Calculated properties

We ran BLYP on the (110) surface plane of Heusler Ni2CuSb (4.2 Å film) and found that its average DOS within approximately ±0.2 eV of the Fermi level is 1.092 states/eV per atom.